Relaxed structures from a DFT study of these cases:
- C on O's site with added H near the interface of amorphous HfO2 on amorphous In3GaZn2O8
- C on O's site near the interface of amorphous HfO2 on amorphous In3GaZn2O8

They can include metastable forms and reference structures, such as a clean host or a free molecule. Learned potentials proposed many of the starting structures, and made any amorphous part.

A periodic cell (CGa10HHf40In30O159Zn20, charge +3), relaxed in r2SCAN:
261
Lattice="11 0 0 0 11 0 0 0 26.6804" pbc="T T T"
O 4.318 5.754 0.348
In 1.709 9.279 0.313
O 5.073 10.992 0.532
O 3.468 8.278 0.75
Ga 0.827 4.099 0.762
O 10.486 5.399 0.902
In 9.621 1.839 0.988
Zn 5.067 1.872 1.09
O 0.39 7.799 1.15
O 6.975 5.312 1.448
Zn 6.898 7.413 1.443
O 7.402 9.657 1.502
O 8.847 7.356 1.609
In 9.623 9.396 1.829
O 0.562 2.633 1.924
O 1.924 5.057 2.012
In 4.845 9.522 2.016
O 0.71 10.217 1.96
In 1.852 0.971 2.08
In 3.654 6.506 2.145
Zn 7.222 0.399 2.348
In 8.866 5.274 2.338
O 3.56 2.174 2.417
Ga 0.73 6.475 2.428
O 9.233 0.404 2.505
O 6.394 2.257 2.541
Zn 5.919 4.114 2.489
O 9.122 3.208 2.766
O 5.379 7.617 2.779
O 3.131 10.425 2.998
Zn 3.015 3.798 3.32
O 2.117 7.336 3.331
O 4.585 5.023 3.498
O 5.792 10.701 3.594
O 10.51 5.898 3.674
Zn 4.29 0.907 3.82
In 1.568 9.244 3.79
O 10.29 9.092 3.924
Zn 7.753 2.427 3.967
In 10.97 3.441 3.975
O 0.698 1.309 4.246
O 7.892 5.642 4.237
In 9.974 0.135 4.542
In 5.778 6.591 4.672
In 9.245 7.381 4.681
O 1.849 3.885 4.844
O 7.286 8.097 4.922
O 8.028 0.687 4.959
In 6.656 9.946 5.377
O 3.528 1.404 5.466
O 7.059 3.099 5.664
O 9.79 3.684 5.657
Ga 8.084 4.665 5.846
O 3.875 6.911 5.76
O 1.891 9.204 5.857
In 1.56 1.367 6.202
In 2.618 5.271 6.204
O 6.308 5.487 6.351
O 4.762 9.732 6.411
O 10.738 0.105 6.536
O 9.895 8.003 6.552
Ga 3.415 8.454 6.63
Zn 5.491 3.588 6.818
Ga 4.262 0.462 6.871
In 7.648 1.46 6.95
Zn 0.32 9.222 6.989
O 7.499 10.393 7.247
O 5.586 1.585 7.43
O 8.799 5.377 7.442
O 3.799 4.171 7.468
O 1.025 5.591 7.455
In 10.568 4.045 7.661
O 2.734 0.431 7.875
O 0.856 2.352 7.936
Ga 9.124 7.128 7.924
O 9.089 2.342 8.098
Zn 6.464 6.06 8.141
O 2.989 8.112 8.457
In 10.352 0.616 8.573
O 6.371 4.077 8.777
O 7.534 7.621 8.762
O 0.543 9.771 8.901
Zn 1.405 6.699 8.991
In 7.045 9.749 9.134
Zn 2.154 2.068 9.348
O 10.395 7.077 9.263
Zn 5.418 1.345 9.423
In 4.357 4.468 9.475
In 2.663 9.988 9.453
O 4.935 10.422 9.647
In 8.058 3.376 9.729
O 7.277 1.233 9.787
O 10.075 4.292 9.791
O 5.337 6.415 9.756
O 9.083 10.072 9.772
O 4.016 2.49 9.943
O 2.713 5.625 10.214
Ga 10.523 8.817 10.276
O 10.447 1.238 10.535
In 3.733 7.4 10.604
O 2.283 0.533 10.751
Ga 9.845 5.963 10.754
O 1.295 7.856 10.765
In 6.998 7.124 10.994
O 8.015 5.329 11.116
O 1.684 3.03 11.167
O 6.622 9.141 11.189
In 8.562 0.614 11.292
O 9.171 7.692 11.346
In 10.666 3.06 11.598
O 3.492 9.15 11.623
Ga 5.108 10.15 11.617
O 8.548 2.798 11.779
Zn 0.753 0.374 11.877
In 3.493 1.925 11.96
H 6.228 3.004 12.009
In 2.074 4.844 12.096
O 10.846 9.672 12.097
O 10.864 5.256 12.189
O 5.365 0.913 12.306
O 4.023 4.025 12.291
O 5.308 6.803 12.498
Zn 8.328 4.462 12.806
In 1.349 8.269 12.806
C 6.339 3.525 12.966
In 9.14 8.832 13.111
O 8.042 10.763 13.087
O 10.794 1.5 13.169
Ga 5.099 5.151 13.244
O 2.256 6.408 13.514
O 2.573 0.955 13.608
O 5.196 9.885 13.691
O 1.206 3.849 13.937
Zn 5.828 8.067 13.934
O 6.579 2.796 13.964
O 10.668 7.514 13.962
O 7.695 7.753 14.054
Hf 6.351 0.482 14.261
Zn 3.331 10.287 14.286
O 9.228 4.686 14.405
Hf 0.124 5.598 14.411
Zn 9.712 0.758 14.668
Hf 1.161 2.003 14.723
O 2.215 8.681 14.721
O 4.546 5.172 15.034
Zn 8.45 6.726 15.425
Hf 3.103 6.91 15.417
O 0.396 10.929 15.41
O 8.044 0.409 15.455
O 5.035 1.965 15.573
O 10.376 2.461 15.677
O 4.887 7.877 15.655
O 1.563 5.706 16.004
Hf 5.809 3.823 16.08
O 7.183 5.322 16.159
O 3.018 10.567 16.241
O 5.819 10.662 16.186
O 2.418 2.37 16.309
O 10.066 5.937 16.29
Hf 9.204 3.905 16.428
O 7.5 2.741 16.481
Hf 1.228 9.676 16.662
Hf 4.222 0.859 17.013
O 7.595 7.754 17.055
Hf 5.782 8.842 17.174
O 2.462 7.764 17.319
Hf 7.782 0.866 17.377
O 10.748 8.25 17.405
O 10.973 4.057 17.704
Hf 0.63 6.397 17.729
O 9.437 10.602 17.721
Hf 1.817 3.284 17.947
O 5.528 4.272 18.035
Hf 7.028 5.991 18.143
O 8.475 4.596 18.274
O 5.943 1.22 18.39
O 9.209 1.986 18.353
O 5.281 7.282 18.432
Hf 8.989 8.725 18.388
O 4.438 9.895 18.445
O 7.17 9.895 18.518
O 1.271 10.635 18.464
O 3.43 2.01 18.64
O 2.129 5.108 18.769
O 0.901 2.025 19.181
Hf 10.445 0.495 19.289
Hf 3.536 8.105 19.394
Hf 9.915 3.626 19.52
O 10.618 5.894 19.531
O 8.191 7.088 19.469
Hf 5.23 2.869 19.586
O 1.471 7.688 19.765
O 9.966 9.39 20.039
Hf 5.883 10.588 20.042
Hf 2.472 0.681 20.087
O 6.902 2.751 20.494
O 4.563 1.059 20.697
Hf 1.468 5.737 20.687
O 3.601 6.537 20.661
O 2.71 9.711 20.717
O 9.817 1.889 20.773
O 8.688 4.546 20.794
O 5.04 8.984 20.888
O 0.643 0.144 21.028
O 0.443 3.954 21.027
O 4.345 3.766 21.141
Hf 9.239 6.395 21.151
Hf 0.689 9.047 21.235
O 7.33 10.695 21.34
O 2.314 1.928 21.696
O 0.064 6.979 21.91
Hf 0.315 2.122 22.132
O 8.02 7.672 22.113
Hf 7.487 3.626 22.163
Hf 4.334 5.56 22.322
O 6.357 5.318 22.357
O 2.203 5.635 22.566
Hf 3.881 9.158 22.625
Hf 4.144 2.162 22.705
Hf 8.21 9.59 22.678
O 1.955 8.566 22.832
O 10.219 9.418 22.82
O 4.202 0.055 23.11
O 8.761 5.355 23.124
O 6.184 2.392 23.25
O 8.91 2.637 23.324
O 4.786 7.415 23.292
O 4.003 4.048 23.644
O 0.612 0.678 23.754
O 0.451 3.256 23.829
Hf 7.216 6.67 23.846
Hf 1.313 6.885 23.873
O 7.254 8.724 24.259
O 8.621 10.966 24.256
O 3.213 1.837 24.572
Hf 9.739 4.197 24.577
Hf 7.519 1.722 24.727
Hf 10.496 10.258 24.732
O 6.121 0.225 24.942
O 10.885 5.926 24.912
O 3.722 9.218 24.865
O 5.711 5.8 24.993
O 2.792 6.311 25.046
Hf 4.117 0.126 25.3
Hf 1.177 1.889 25.316
O 0.577 8.511 25.266
O 8.025 3.552 25.5
O 8.35 6.359 25.521
Hf 3.857 4.319 25.631
Hf 4.453 7.405 25.647
Hf 7.262 9.918 26.116
O 10.846 0.562 26.238
O 10.588 3.116 26.208
O 9.272 9.178 26.24
O 2.158 3.523 26.299
Zn 6.746 4.725 26.319
O 5.291 3.145 26.357
Hf 10.002 7.135 26.382
O 2.386 0.331 26.538
O 6.051 8.281 26.544
O 7.93 0.983 26.657

A periodic cell (CGa10HHf40In30O159Zn20, charge -1), relaxed in r2SCAN:
261
Lattice="11 0 0 0 11 0 0 0 26.6804" pbc="T T T"
O 4.34 5.729 0.32
In 1.722 9.241 0.253
O 5.056 0.004 0.511
Ga 0.836 4.077 0.738
O 3.469 8.25 0.723
O 10.503 5.385 0.907
In 9.617 1.831 0.951
Zn 5.066 1.869 1.082
O 0.397 7.779 1.12
O 7.002 5.291 1.425
Zn 6.899 7.38 1.416
O 7.408 9.647 1.47
O 8.846 7.331 1.573
In 9.605 9.379 1.787
O 0.58 2.609 1.91
O 0.695 10.207 1.89
In 1.875 0.948 1.987
O 1.938 5.046 1.976
In 4.863 9.499 1.953
In 3.656 6.496 2.105
Zn 7.216 0.415 2.271
In 8.88 5.255 2.342
O 3.567 2.153 2.412
Ga 0.728 6.449 2.399
O 9.227 0.397 2.474
O 6.424 2.27 2.514
Zn 5.928 4.112 2.462
O 5.383 7.599 2.75
O 9.136 3.188 2.761
O 3.126 10.404 2.924
Zn 3.03 3.791 3.293
O 2.11 7.335 3.285
O 4.599 5.015 3.465
O 5.787 10.703 3.531
O 10.502 5.92 3.659
In 1.527 9.244 3.689
Zn 4.245 0.848 3.827
O 10.256 9.081 3.877
Zn 7.742 2.438 3.988
In 10.998 3.377 3.982
O 0.695 1.262 4.239
O 7.881 5.615 4.237
In 9.938 0.122 4.509
In 5.774 6.584 4.663
In 9.237 7.369 4.673
O 1.861 3.949 4.784
O 7.285 8.107 4.84
O 8.005 0.699 4.955
In 6.645 9.951 5.321
O 3.506 1.349 5.478
O 9.792 3.665 5.626
O 3.839 6.928 5.645
O 7.049 3.101 5.701
O 1.846 9.318 5.737
Ga 8.08 4.657 5.869
In 1.548 1.135 6.209
In 2.627 5.273 6.212
O 4.742 9.722 6.304
O 6.322 5.537 6.376
O 10.662 0.036 6.498
O 9.894 7.943 6.547
Ga 3.354 8.483 6.502
Ga 4.264 0.42 6.903
Zn 5.501 3.6 6.909
In 7.623 1.425 6.999
Zn 0.327 9.163 6.974
O 7.457 10.347 7.206
O 5.561 1.58 7.423
O 8.834 5.322 7.445
O 1.018 5.566 7.435
O 3.834 4.277 7.524
In 10.608 3.994 7.643
O 2.733 0.287 7.884
O 0.878 2.265 7.88
Ga 9.147 7.063 7.946
O 9.102 2.345 8.069
Zn 6.345 6.087 8.194
O 2.837 8.102 8.226
In 10.338 0.586 8.54
O 7.542 7.57 8.749
O 6.336 4.097 8.803
O 0.511 9.77 8.833
Zn 1.487 6.74 8.96
In 7.04 9.686 9.116
Zn 2.157 1.916 9.315
O 10.438 7.05 9.269
Zn 5.43 1.302 9.455
In 2.651 9.77 9.531
In 4.308 4.477 9.602
O 4.98 10.359 9.595
O 7.307 1.176 9.654
In 8.053 3.416 9.718
O 9.075 10.041 9.717
O 10.113 4.277 9.756
O 3.995 2.443 9.855
O 5.288 6.442 9.854
O 2.638 5.699 10.231
Ga 10.53 8.822 10.25
O 10.504 1.198 10.482
O 2.341 0.45 10.718
O 1.348 8.08 10.7
Ga 9.84 5.934 10.766
In 7.032 7.062 11.039
O 8.068 5.28 11.12
In 8.58 0.599 11.221
O 1.688 2.984 11.16
In 3.796 7.166 11.196
O 6.671 9.101 11.203
O 9.198 7.691 11.329
In 10.649 3.053 11.53
O 3.573 9.142 11.634
Ga 5.162 10.133 11.583
O 8.576 2.715 11.659
Zn 0.806 0.402 11.854
In 3.54 1.947 11.911
O 4.047 4.152 12.006
In 2.042 4.813 12.116
O 10.818 9.729 12.079
O 5.406 0.911 12.175
O 10.906 5.27 12.165
O 5.431 6.736 12.587
In 1.345 8.382 12.792
H 6.025 2.843 12.892
Zn 8.028 4.165 12.917
O 8.131 10.789 13.043
O 10.817 1.54 13.117
In 9.133 8.848 13.088
Ga 5.163 4.972 13.246
O 2.57 6.624 13.2
O 2.566 1.002 13.543
C 6.378 3.531 13.666
O 5.25 9.945 13.701
O 10.709 7.537 13.88
O 1.241 3.939 13.963
Zn 5.873 8.102 13.972
O 7.729 7.756 14.06
Hf 6.348 0.575 14.241
Zn 3.39 10.401 14.334
O 9.228 4.662 14.389
Hf 10.996 5.62 14.372
Zn 9.723 0.735 14.579
Hf 1.138 2.04 14.69
O 2.242 8.787 14.683
O 4.371 5.328 14.985
O 5.013 1.844 15.184
Hf 3.167 6.979 15.318
O 8.057 0.485 15.397
O 0.433 10.951 15.364
Zn 8.308 6.715 15.509
O 10.357 2.446 15.618
Hf 5.773 3.839 15.745
O 4.896 8.014 15.657
O 1.509 5.926 15.837
O 5.9 10.787 16.237
O 2.371 2.313 16.267
O 7.012 5.388 16.295
O 10.01 5.972 16.266
O 3.095 10.68 16.294
Hf 9.196 3.885 16.393
O 7.428 2.784 16.493
Hf 1.328 9.741 16.637
Hf 4.307 1.134 16.933
O 7.632 7.919 17.031
Hf 5.816 8.942 17.197
Hf 7.764 0.904 17.333
O 2.517 7.824 17.31
O 4.587 3.343 17.351
O 10.802 8.289 17.372
O 0.122 4.094 17.579
Hf 0.645 6.413 17.648
O 9.465 10.663 17.661
Hf 2.009 3.298 17.923
O 8.623 4.644 18.213
O 9.235 2.047 18.28
Hf 7.077 6.005 18.276
Hf 9.032 8.789 18.327
O 5.934 1.249 18.384
O 5.289 7.386 18.405
O 4.475 9.913 18.526
O 1.274 10.664 18.47
O 7.221 9.988 18.555
O 3.332 1.871 18.732
O 2.17 5.18 18.722
O 0.868 2.129 19.141
Hf 10.47 0.548 19.23
O 5.956 4.815 19.271
Hf 3.565 8.135 19.304
Hf 5.221 3.002 19.43
Hf 10.041 3.656 19.415
O 10.665 5.863 19.5
O 8.319 7.161 19.47
O 1.454 7.707 19.736
O 9.99 9.454 20.006
Hf 2.485 0.646 20.111
Hf 5.905 10.699 20.056
O 6.805 2.47 20.524
Hf 1.509 5.769 20.631
O 3.606 6.594 20.644
O 9.811 1.926 20.725
O 8.716 4.485 20.732
O 2.713 9.676 20.726
O 4.508 1.023 20.758
O 5.103 9.047 20.932
O 0.623 0.161 21.016
O 0.477 3.983 21.039
O 4.259 3.694 21.123
Hf 9.278 6.337 21.112
Hf 0.689 9.053 21.188
O 7.348 10.691 21.401
O 2.286 1.911 21.729
O 0.08 6.968 21.886
Hf 7.49 3.487 22.006
Hf 0.302 2.139 22.078
O 8.026 7.609 22.085
Hf 4.381 5.492 22.188
O 6.396 5.206 22.364
O 2.25 5.629 22.529
Hf 4.143 2.143 22.639
Hf 3.901 9.121 22.572
Hf 8.203 9.522 22.659
O 1.951 8.55 22.821
O 10.215 9.392 22.805
O 4.174 0.018 23.12
O 8.835 5.348 23.084
O 6.181 2.361 23.268
O 8.895 2.597 23.292
O 4.789 7.356 23.277
O 4.029 4.054 23.61
O 0.599 0.664 23.73
O 0.43 3.245 23.816
Hf 7.248 6.582 23.791
Hf 1.342 6.856 23.816
O 7.263 8.643 24.259
O 8.605 10.909 24.262
Hf 9.719 4.195 24.541
O 3.213 1.838 24.558
Hf 7.516 1.7 24.683
Hf 10.501 10.242 24.691
O 6.125 0.18 24.92
O 10.921 5.899 24.901
O 3.73 9.188 24.865
O 5.754 5.779 24.994
O 2.793 6.292 25.05
O 0.575 8.494 25.239
Hf 4.117 0.111 25.254
Hf 1.169 1.887 25.268
O 8.046 3.501 25.505
O 8.393 6.268 25.488
Hf 3.863 4.299 25.581
Hf 4.477 7.369 25.582
Hf 7.274 9.883 26.071
O 10.833 0.565 26.203
O 10.599 3.118 26.2
O 9.281 9.142 26.217
O 5.296 3.133 26.344
O 2.17 3.503 26.279
Zn 6.757 4.682 26.302
Hf 10.023 7.104 26.349
O 2.376 0.305 26.503
O 7.918 0.956 26.648
O 6.034 8.28 26.553

A periodic cell (CGa10HHf40In30O159Zn20, net moment 1 μB), relaxed in r2SCAN:
261
Lattice="11 0 0 0 11 0 0 0 26.6804" pbc="T T T"
O 4.345 5.737 0.33
In 1.725 9.248 0.262
O 5.063 0.008 0.515
Ga 0.84 4.084 0.743
O 3.474 8.258 0.729
O 10.506 5.392 0.908
In 9.625 1.836 0.953
Zn 5.067 1.875 1.081
O 0.401 7.785 1.127
O 7.004 5.3 1.428
Zn 6.904 7.389 1.421
O 7.413 9.654 1.477
O 8.852 7.34 1.581
In 9.613 9.389 1.79
O 0.584 2.615 1.913
O 0.702 10.214 1.9
In 1.88 0.956 1.988
O 1.941 5.054 1.981
In 4.865 9.508 1.961
In 3.659 6.506 2.113
Zn 7.22 0.422 2.271
In 8.883 5.264 2.341
O 3.571 2.163 2.415
Ga 0.734 6.457 2.406
O 9.233 0.406 2.475
O 6.426 2.278 2.506
Zn 5.923 4.122 2.458
O 9.144 3.2 2.763
O 5.388 7.61 2.758
O 3.131 10.414 2.934
Zn 3.03 3.799 3.296
O 2.115 7.34 3.298
O 4.6 5.024 3.473
O 5.79 10.714 3.538
O 10.508 5.923 3.664
In 1.537 9.252 3.7
Zn 4.249 0.862 3.828
O 10.265 9.092 3.884
Zn 7.746 2.447 3.967
In -0.001 3.393 3.982
O 0.698 1.28 4.25
O 7.889 5.631 4.238
In 9.949 0.132 4.508
In 5.777 6.592 4.662
In 9.242 7.382 4.669
O 1.861 3.954 4.791
O 8.011 0.707 4.94
O 7.289 8.111 4.869
In 6.648 9.96 5.322
O 3.51 1.364 5.482
O 9.797 3.676 5.637
O 7.053 3.117 5.678
O 3.847 6.937 5.664
O 1.856 9.326 5.753
Ga 8.091 4.669 5.861
In 1.55 1.163 6.215
In 2.625 5.285 6.206
O 4.754 9.734 6.328
O 6.324 5.536 6.371
O 10.665 0.055 6.508
O 9.905 7.955 6.546
Ga 3.364 8.493 6.516
Ga 4.271 0.438 6.9
Zn 5.505 3.614 6.884
In 7.638 1.451 6.954
Zn 0.327 9.185 6.975
O 7.474 10.378 7.204
O 5.578 1.595 7.421
O 8.83 5.335 7.45
O 3.831 4.267 7.508
O 1.031 5.565 7.458
In 10.605 4.005 7.648
O 2.743 0.317 7.892
O 0.87 2.276 7.901
Ga 9.15 7.078 7.936
O 9.093 2.35 8.072
Zn 6.357 6.097 8.178
O 2.854 8.113 8.251
In 10.332 0.601 8.552
O 7.544 7.594 8.746
O 6.341 4.109 8.804
O 0.513 9.785 8.848
Zn 1.497 6.745 8.967
In 7.046 9.727 9.104
Zn 2.162 1.94 9.321
O 10.436 7.059 9.266
Zn 5.434 1.338 9.434
In 2.657 9.803 9.52
In 4.314 4.487 9.567
O 4.989 10.4 9.6
O 7.304 1.222 9.713
In 8.048 3.396 9.717
O 9.074 10.063 9.732
O 10.093 4.275 9.773
O 5.284 6.46 9.831
O 3.997 2.464 9.878
Ga 10.531 8.832 10.25
O 2.655 5.676 10.252
O 10.466 1.228 10.502
O 2.328 0.47 10.722
O 1.35 8.055 10.704
Ga 9.852 5.946 10.752
In 7.036 7.118 10.978
O 8.047 5.318 11.1
O 1.688 2.993 11.187
In 3.785 7.197 11.151
O 6.687 9.147 11.196
In 8.567 0.608 11.258
O 9.198 7.696 11.326
In 10.645 3.062 11.559
O 3.573 9.167 11.61
Ga 5.166 10.157 11.575
O 8.54 2.762 11.727
Zn 0.793 0.407 11.853
In 3.542 1.94 11.925
O 4.079 4.111 12.086
In 2.063 4.808 12.144
O 10.822 9.723 12.081
O 5.416 0.923 12.227
O 10.883 5.264 12.175
O 5.451 6.776 12.544
Zn 8.094 4.342 12.828
In 1.347 8.367 12.787
H 6.35 2.825 12.866
O 10.805 1.53 13.127
In 9.14 8.836 13.095
O 8.126 10.778 13.075
Ga 5.193 5.05 13.212
O 2.603 6.623 13.19
O 2.563 0.996 13.552
C 6.42 3.579 13.658
O 5.229 9.912 13.696
O 10.717 7.519 13.878
O 1.215 3.937 13.966
Zn 5.882 8.095 13.976
O 7.736 7.741 14.067
Hf 6.336 0.511 14.266
Zn 3.371 10.387 14.328
O 9.134 4.685 14.39
Hf 10.972 5.606 14.382
Zn 9.719 0.725 14.606
Hf 1.133 2.029 14.697
O 2.243 8.77 14.677
O 4.415 5.302 14.934
O 5.047 1.876 15.176
Hf 3.161 6.981 15.312
O 8.049 0.479 15.424
O 0.432 10.952 15.377
Zn 8.293 6.715 15.539
O 10.35 2.464 15.607
O 4.902 7.983 15.659
Hf 5.756 3.847 15.817
O 1.505 5.919 15.821
O 5.861 10.768 16.217
O 2.382 2.32 16.261
O 6.977 5.399 16.328
O 10.005 5.949 16.255
O 3.086 10.678 16.287
Hf 9.19 3.88 16.422
O 7.416 2.793 16.478
Hf 1.322 9.733 16.658
Hf 4.289 1.134 16.922
O 7.631 7.919 17.043
Hf 5.808 8.932 17.204
O 2.503 7.822 17.29
Hf 7.766 0.907 17.355
O 4.564 3.378 17.367
O 10.791 8.28 17.372
O 0.126 4.098 17.581
Hf 0.656 6.411 17.655
O 9.464 10.671 17.674
Hf 2.011 3.302 17.927
O 8.621 4.653 18.22
O 9.235 2.068 18.26
Hf 7.07 6.016 18.312
Hf 9.032 8.793 18.34
O 5.923 1.257 18.365
O 5.289 7.385 18.417
O 4.471 9.913 18.518
O 7.212 10 18.541
O 1.271 10.664 18.471
O 3.333 1.86 18.718
O 2.173 5.184 18.719
O 0.873 2.132 19.14
Hf 10.472 0.556 19.238
O 5.956 4.807 19.285
Hf 3.572 8.142 19.34
Hf 10.048 3.669 19.428
Hf 5.218 2.995 19.456
O 10.669 5.869 19.5
O 8.319 7.172 19.486
O 1.467 7.712 19.735
O 9.995 9.462 20.008
Hf 2.483 0.656 20.12
Hf 5.894 10.695 20.055
O 6.812 2.463 20.522
Hf 1.514 5.774 20.641
O 9.811 1.935 20.717
O 8.713 4.494 20.732
O 3.609 6.585 20.651
O 2.708 9.688 20.733
O 4.508 1.03 20.754
O 5.081 9.039 20.916
O 0.619 0.169 21.018
O 0.478 3.989 21.04
O 4.261 3.694 21.136
Hf 9.283 6.342 21.13
Hf 0.689 9.059 21.197
O 7.336 10.673 21.394
O 2.285 1.917 21.734
O 0.089 6.974 21.884
Hf 7.492 3.489 22.01
Hf 0.298 2.142 22.09
O 8.03 7.613 22.093
Hf 4.384 5.497 22.21
O 6.4 5.207 22.372
O 2.251 5.633 22.538
Hf 3.898 9.126 22.588
Hf 4.144 2.147 22.655
Hf 8.204 9.527 22.668
O 1.954 8.557 22.826
O 10.218 9.395 22.806
O 4.182 0.023 23.121
O 8.842 5.354 23.085
O 6.185 2.363 23.264
O 8.903 2.603 23.287
O 4.792 7.362 23.277
O 4.031 4.056 23.622
O 0.598 0.67 23.732
O 0.437 3.251 23.819
Hf 7.254 6.587 23.801
Hf 1.347 6.861 23.83
O 7.264 8.648 24.264
O 8.61 10.916 24.261
Hf 9.726 4.201 24.545
O 3.215 1.836 24.562
Hf 7.521 1.704 24.686
Hf 10.504 10.246 24.697
O 6.129 0.186 24.924
O 10.925 5.905 24.905
O 3.735 9.192 24.865
O 5.755 5.787 24.998
O 2.799 6.298 25.057
O 0.58 8.498 25.245
Hf 4.122 0.114 25.262
Hf 1.174 1.891 25.273
O 8.048 3.508 25.499
O 8.399 6.273 25.493
Hf 3.866 4.308 25.594
Hf 4.483 7.376 25.594
Hf 7.278 9.89 26.078
O 10.84 0.566 26.207
O 10.603 3.123 26.201
O 9.285 9.148 26.22
O 5.301 3.141 26.347
O 2.173 3.506 26.285
Zn 6.762 4.687 26.305
Hf 10.027 7.111 26.355
O 2.382 0.31 26.509
O 7.924 0.962 26.648
O 6.04 8.287 26.558
